Calculated properties

Crystal	Space group	Case	Method	Remark	Result
monoclinic hafnium dioxide	-	C<sub>O</sub> center, charge +1, spin 1/2, on the O site with 3 Hf at a mean 2.08 Å, about C1 symmetry, nucleus: O with 3 Hf at 2.04 to 2.10 Å, 2.76 Å from the atom with the most spin	HSE	the sign means little, as η is near 1	¹⁷O quadrupolar coupling constant C<sub>Q</sub> -0.88 MHz; electric field gradient asymmetry parameter 0.90
α-quartz silicon dioxide	P3<sub>2</sub>21	Fe<sub>i</sub> center, charge +2, spin 2, about C1 symmetry, nucleus: O with 2 Si at 1.66 to 1.67 Å and 1 Fe at 2.25 Å, 2.25 Å from the atom with the most spin	PBEsol on HSE06 geometries	the sign means little, as η is near 1	¹⁷O quadrupolar coupling constant C<sub>Q</sub> -4.24 MHz